Simulation summary

According to r2SCAN meta-GGA, monoclinic K$_2$EuO$_3$ (space group C2/c) has a net magnetization of 0.83 μ_B/atom.
According to HSE06 hybrid DFT, tetragonal NaEuW$_2$O$_8$ (space group I$\bar{4}$) has a calculated VBM–CBM gap of 3.11 eV.